Simulation summary

AgHg2InTe4 in I-42m (pair: Ag Hg) was studied in a learned potential, in random cells that it relaxed and DFT didn't, where its E_ord (MLIP energies, cells relaxed with the MLIP and not DFT) equals 12 meV per atom.